{"formula": "ThAuGe", "sg": "P3m1", "xc": "r²SCAN", "r2SCAN resistivity of a square wire of width 8 nm at 300 K [μΩ·cm]": 84.2}
{"formula": "YPt₂Be₂C", "sg": "I4/mmm", "xc": "r²SCAN", "r2SCAN resistivity of a square wire of width 8 nm at 300 K [μΩ·cm]": 18.4}
{"formula": "ZrTi3As2", "sg": "P4/mmm", "xc": "r²SCAN", "r2SCAN resistivity of a square wire of width 8 nm at 300 K [μΩ·cm]": 34.1}
{"formula": "MgIrCuBe", "sg": "F4̄3m", "xc": "r²SCAN", "r2SCAN resistivity of a square wire of width 8 nm at 300 K [μΩ·cm]": 19.2}
{"formula": "ThCo₂Be₂", "sg": "I4/mmm", "xc": "r²SCAN", "r2SCAN resistivity of a square wire of width 8 nm at 300 K [μΩ·cm]": 16.8}
{"formula": "YSe (yttrium monoselenide)", "sg": "R3m", "xc": "r²SCAN", "r2SCAN resistivity of a square wire of width 8 nm at 300 K [μΩ·cm]": 99.5}
{"formula": "LiPd₂Al", "sg": "Fm3̄m", "xc": "r²SCAN", "r2SCAN resistivity of a square wire of width 8 nm at 300 K [μΩ·cm]": 17.2}
{"formula": "Na₃BaCaN", "sg": "P3m1", "xc": "r²SCAN", "r2SCAN resistivity of a square wire of width 8 nm at 300 K [μΩ·cm]": 18.4}
{"formula": "TaSiTe", "sg": "P4/nmm", "xc": "r²SCAN", "r2SCAN resistivity of a square wire of width 8 nm at 300 K [μΩ·cm]": 38.9}
{"formula": "SrNiSb", "sg": "P6̄m2", "xc": "r²SCAN", "r2SCAN resistivity of a square wire of width 8 nm at 300 K [μΩ·cm]": 23.9}
{"formula": "CaF2-type cobalt disilicide", "xc": "r²SCAN", "r2SCAN resistivity of a square wire of width 8 nm at 300 K [μΩ·cm]": 19.1}
{"formula": "MgPtSn", "sg": "F4̄3m", "xc": "r²SCAN", "r2SCAN resistivity of a square wire of width 8 nm at 300 K [μΩ·cm]": 18.5}